Calculations on orthorhombic TiCl2F (Immm) with r²SCAN+U+rVV10 yield a volume of 20.3 Å³/atom.
Calculations on monoclinic CrNbO4 (C2/m) (temperature: 300) with HSE06 (remark: without scattering by spins) yield a lattice thermal conductivity in its best direction at 300 K by the Boltzmann equation in HSE06 of 21.23 W/(m K), a mean lattice thermal conductivity with one isotope of each element at 300 K by the Boltzmann equation in HSE06 of 16.10 W/(m K), a lattice thermal conductivity along a at 300 K by the Boltzmann equation in HSE06 of 13.42 W/(m K), a lattice thermal conductivity along b at 300 K by the Boltzmann equation in HSE06 of 21.23 W/(m K) and a lattice thermal conductivity along c at 300 K by the Boltzmann equation in HSE06 of 13.30 W/(m K).
With r2SCAN, we obtain for HfMoAl6 (P4/mmm) a shear modulus of 98 GPa and a Young's modulus of 236 GPa.
With r²SCAN+D4, we obtain for orthorhombic LaTe5 (Cmcm) an energy of formation of -0.67 eV/atom.
With r2SCAN, we obtain for zircon-type ThGeO4 a lattice thermal conductivity in its best direction at 300 K by the Boltzmann equation in r2SCAN of 12.19 W/(m K).
Calculations on tetragonal Ga4Te (I4/m) with the RPA on the rivals' mixture (on r²SCAN's orbitals) yield an energy above the rivals' mixture by the RPA of 274 meV per atom.
With r²SCAN+U, we obtain for AgVTeO6 (P-31c) a volume of 12.6 Å³/atom.
Calculations on ErMgPd (P-62m) with r2SCAN yield an energy of formation of -0.71 eV/atom.